DFT results

Al3Ag2Sr (space group #191) | optB88-vdW | computed bandgap: 0.00 eV
IrCo3Nb4 (space group #139), under uniaxial strain of -4.5% in the [110] direction, other dimensions fixed | GGA-PBEsol | density of states within about 0.2 eV of the Fermi energy: 0.895 states/eV per atom | total energy per atom referenced to zero strain: 26.47 meV per atom | σ (uniaxial, tension positive): -13.84 GPa
ordered Mg0.75Zn0.25O (space group #65), P = 2 GPa | r²SCAN | computed minimum direct band gap: 4.321 eV
In3AlZn2Ta6 (space group #107) | GGA-PBEsol | softest optical mode frequency at q = 0 (negative if unstable): 57.34 cm⁻¹
ZnAuNiY (space group #160) | GGA-PBEsol | heat of formation: -0.49 eV atom⁻¹
ordered AlP0.5Sb0.5 (space group #26), P = 6 GPa | GGA-PBEsol | softest optical mode frequency at q = 0 (negative if unstable): 38.38 cm⁻¹ | direction-averaged lattice contribution to the thermal conductivity at room temperature: 16.04 W/(m·K) | isotopically pure lattice thermal conductivity κ_pure at room temperature, averaged over x, y and z: 16.20 W/(m·K)
ordered CrSn1.5Ge0.5 (space group #38) | HSE06 | volume per atom: 17.1 Å^3/atom
VMoS2Se2 (space group #187) | rVV10 | density of states within about 0.2 eV of the Fermi energy: 0.418 states/eV per atom | DOS spin polarization near E_F: -51.18 % | Voigt–Reuss–Hill shear modulus: 28.94 GPa | modulus of elasticity (Hill average): 72.74 GPa | elastic constant C11: 164.9 GPa | elastic constant C12: 43.32 GPa
PbB2Se3S (space group #5) | HSE06 | computed bandgap: 2.54 eV
GaBNP (space group #156), P = 8 GPa | r²SCAN | computed minimum direct band gap: 0.914 eV
CaNaBN2 (space group #119) | PET-OMAD-S (machine-learned potential) | volume per atom: 17.5 Å^3/atom
Al4Ga3InEu2Ba2 (space group #107) | GGA-PBEsol | net spin moment: 1.17 μ_B/atom
Ru2NiAl3 (space group P-3m1), +4.5% biaxial strain in the (0001) plane, other dimensions held | rSCAN | density of states within about 0.2 eV of the Fermi energy: 0.245 states/eV per atom
MgRbH2F (space group #123), under uniaxial strain of +2.25% in the [110] direction, other dimensions fixed | PBEsol+D4 | total energy per atom referenced to zero strain: 1.857 meV per atom | σ (uniaxial, tension positive): 1.933 GPa
Zn4CsP3 (space group #166) | GGA-PBEsol | heat of formation: -0.28 eV atom⁻¹
CuAuYMg (space group #216) | LDA | volume per atom: 18.3 Å^3/atom